First-principles data

Calculations on Ba5SrSe2Te4 in C2/m with GGA-PBEsol yield a static permittivity of 14.6.